* Ga2O3 with an amorphous structure, Ga atom (bonded to 5 O; 3.68 Å from the defect) at an O vacancy holding two H (charge +2; as one H on metal and a hydroxyl; the missing O was bonded to 3 Ga; nearest metals Ga at 1.8 Å, Ga at 1.8 Å, Ga at 2.6 Å, Ga at 3.1 Å and Ga at 3.5 Å): DFT-r2SCAN (remark: not checked against measurements; a learned potential made the glass; without the cell's charged background, about 0.2 eV higher per unit of positive charge; with the core hole its sign may differ) initial-state Ga 1s binding-energy shift (relative to its element's mean in the defect-free film) -0.23 eV, initial-state Ga 1s binding-energy shift (relative to the same atom without the defect) 0.01 eV
* amorphous InGaZnO4 of low density (5.53 g/cm³), Ga atom (bonded to 4 O; 2.29 Å from the defect) at an O vacancy (charge +2; the missing O was bonded to 2 In and 1 Ga; nearest metals In at 2.2 Å, Ga at 2.3 Å, In at 2.4 Å, In at 3.3 Å and Ga at 3.6 Å): DFT-r2SCAN (remark: not checked against measurements; a learned potential made the glass; without the cell's charged background, about 0.2 eV higher per unit of positive charge; with the core hole its sign may differ) initial-state Ga 1s binding-energy shift (relative to its element's mean in the defect-free film) 0.67 eV, initial-state Ga 1s binding-energy shift (relative to the same atom without the defect) 0.65 eV